Within rVV10, F incorporated on the S sublattice (F_{S}) (next to 3 Hf) in HfSnS2Se2 in P3m1 (site fraction 1/8) (remark: doubtful) is found to have a cell spin magnetic moment of 0.231 Bohr magnetons and a maximum site-projected spin moment of 0.021 Bohr magnetons.